Task: estimate the LAK on r2SCAN geometries result for an O atom (bonded to 1 In, 1 Ga and 1 Zn; 3.30 Å from the defect) at interstitial H (charge -1; as a hydroxyl; nearest metals Ga at 2.4 Å, Zn at 2.6 Å, In at 2.6 Å, Ga at 3.0 Å and Ga at 3.1 Å) in InGaZnO4 (amorphous, low density, 4.75 g/cm³) (remark: such values missed their lab check; a learned potential made the glass; metals trap two of the electrons, and in HSE06 such forms are almost never as stable as charge +1; includes a lasting rearrangement of the glass).
Answer: ¹⁷O C_Q 3.22 MHz